DFT results

Crystal  Symmetry  Method  Mean Sc-site bond distance (CN = 3) [Å]
Sc6C2N  C2/m, no. 12  DFT-r2SCAN  2.271
ScHOSe  P21/m, no. 11  DFT-r2SCAN  2.208